Computed values

Q: What does DFT (r2SCAN) give for a neutral vacant P site (Va_{P}) in Sc₃P₂ in Pnma (Wyckoff 4c, x = 0.13, y = 0.25, z = 0.29, phosphorus-rich)?
A: The formation enthalpy is 4.49 eV.

Task: estimate the DFT (r2SCAN) result for a neutral In vacancy in AgInW2O8 in P2/c (In-rich).
Answer: formation enthalpy 6.23 eV

Task: estimate the DFT (r2SCAN) result for a neutral W vacancy in WAl5 in P6322 (W-rich).
Answer: formation enthalpy 2.94 eV

Task: estimate the DFT (r2SCAN) result for a neutral vacant Al site (Va_{Al}) in Al₅Co₆Ge in Cmmm (2b site (0.5, 0, 0), under Al-rich conditions) (remark: ends as Co on Al's site beside a vacancy of Co).
Answer: formation enthalpy 2.62 eV

Task: estimate the DFT (r2SCAN) result for a neutral vacant O site (Va_{O}) in CuLaO₃ in R3̄c (O-rich).
Answer: formation enthalpy 1.49 eV

Q: What does DFT (r2SCAN) give for a neutral vacant Ni site (Va_{Ni}) in C15 Ni₂Sc (Ni-rich)?
A: The formation enthalpy is 2.28 eV.

Task: estimate the r2SCAN+rVV10 result for a neutral S vacancy in Bi2GeS4 in R-3m (site 6c at 0 0 0.13, S-rich).
Answer: formation enthalpy 1.58 eV

Task: estimate the DFT (r2SCAN) result for a neutral vacant Bi site (Va_{Bi}) in kusachiite (CuBi₂O₄) (Bi-rich).
Answer: formation enthalpy 4.32 eV

Q: What does DFT (r2SCAN) give for a neutral vacant Rh site (Va_{Rh}) in RhNb in Pmma (rhodium-rich environment, lattice site 2f at (x, y, z) = (0.25, 0.5, 0.53))?
A: The formation enthalpy is 2.91 eV.

Q: What does DFT (r2SCAN) give for a neutral vacant Nb site (Va_{Nb}) in Zn₁₆Nb in Cmcm (Nb-rich)?
A: The formation enthalpy is 1.95 eV.

Task: estimate the DFT (r2SCAN) result for a neutral vacant Cu site (Va_{Cu}) in CuHfGe in I4/mmm (Cu-rich).
Answer: formation enthalpy 1.20 eV

Q: What does DFT (r2SCAN) give for a neutral Ge vacancy in SrNiGe in Pnma (Ge-rich)?
A: The formation enthalpy is 2.77 eV.

Q: What does DFT (r2SCAN) give for a neutral vacant Se site (Va_{Se}) in ZnPd₅Se in P4/mmm (Se-rich)?
A: The formation enthalpy is 2.69 eV.

Q: What does DFT (r2SCAN) give for a neutral vacant vanadium site (Va_{V}) in Al₂₃V₄ in P6₃/mmc (Wyckoff position 2a at (0, 0, 0), V-rich limit)?
A: The formation enthalpy is 2.12 eV.

Q: What does DFT (r2SCAN) give for a neutral Hf vacancy in HfZr3O8 in P1 (Hf-rich)?
A: The formation enthalpy is 15.60 eV.

Q: What does DFT (r2SCAN) give for a neutral vacant N site (Va_{N}) in w-AlN (N-rich)?
A: The formation enthalpy is 6.65 eV.

Task: estimate the DFT (r2SCAN) result for a neutral vacant Ru site (Va_{Ru}) in Heusler GaMnRu₂ (Ru-rich).
Answer: formation enthalpy 1.71 eV

Task: estimate the DFT (r2SCAN) result for a neutral vacant P site (Va_{P}) in zinc-blende BP in F4̄3m (P-rich).
Answer: formation enthalpy 6.04 eV

Q: What does DFT (r2SCAN) give for a neutral vacant Ru site (Va_{Ru}) in RuGd₂O₆ in C2/c (Ru-rich)?
A: The formation enthalpy is 7.21 eV.

Task: estimate the DFT (r2SCAN) result for a neutral V vacancy in Ca2V2O7(O2) in C2/c (V-rich).
Answer: formation enthalpy 12.13 eV

Q: What does r2SCAN+rVV10 give for a neutral vacant Ni site (Va_{Ni}) in Ni₂SbTe₂ in P6₃/mmc (Ni-rich)?
A: The formation enthalpy is 1.16 eV.

Q: What does DFT (r2SCAN) give for a neutral vacant N site (Va_{N}) in Ca₃N₂ in Ia3̄ (Wyckoff position 8a at (0, 0, 0), N-rich limit)?
A: The formation enthalpy is 2.62 eV.

Q: What does DFT (r2SCAN) give for a neutral vacant Ti site (Va_{Ti}) in Heusler SnTiCo₂ in Fm3̄m (Ti-rich) (remark: ends as Co on Ti's site beside a vacancy of Co)?
A: The formation enthalpy is 3.23 eV.

Task: estimate the DFT (r2SCAN) result for a neutral vacant As site (Va_{As}) in Ga₂CaAs₂ in R3̄m (As-rich).
Answer: formation enthalpy 3.18 eV